Q: What does PET-OMat-S (machine-learned potential) give for orthorhombic MoMnB4 [Pmmm]?
A: The bulk modulus is 251 GPa.